Calculated properties

Ba3BeN2O (space group No. 123) was studied in HISS+SOC, where its calculated band gap equals 1.6 eV.
Ti2CuB2 (space group No. 127) was studied in LDA, where its calculated band gap equals 0.0 eV.
InGa2BAs2P2 (space group No. 8) was studied in r2SCAN, where its calculated band gap equals 0.6 eV.
L21 MnIr2Al was studied in HISS, where its calculated band gap equals 0.0 eV.
Within HSE06, Pb4MgSe2Te3 (space group No. 160) is found to have a calculated band gap of 0.9 eV.
Within revPBE0, SrCuLaSe3 (space group No. 11) is found to have a calculated band gap of 2.2 eV.
Within PBEsol, LaPt4Ag (space group No. 187) is found to have a calculated band gap of 0.0 eV.
Within rMS-RPBEl, ZrCuGa (space group F-43m) is found to have a calculated band gap of 0.0 eV.
Ta6IrPd (space group No. 139) was studied in HSE12s, where its calculated band gap equals 0.0 eV.
Within HSE12s+SOC, CsCl-type PdLi (space group Pm-3m) is found to have a calculated band gap of 0.0 eV.
Within SCAN+rVV10, Mg2Pt6C (space group No. 225) is found to have a calculated band gap of 0.0 eV.
Within r2SCAN, BaLa2Ru (space group R3m) is found to have a calculated band gap of 0.0 eV.
Ga2In2As2PSb (space group No. 3) was studied in r2SCAN (remark: doubtful: the gap is so narrow that the bands may be crossed or inverted), where its calculated band gap equals 0.1 eV.
Rb3BAs2 (space group No. 15) (+5.4% shear strain between [001] and [010]) was studied in B3PW91, where its calculated band gap equals 2.5 eV.
Within DD-RSH-CAM, ZnInGaSe2STe (space group P1) is found to have a calculated band gap of 2.3 eV.
Cd4SSe2Te (space group No. 160) (+2% biaxial strain in the (10-10) plane, other dimensions held) was studied in HSE06, where its calculated band gap equals 0.7 eV.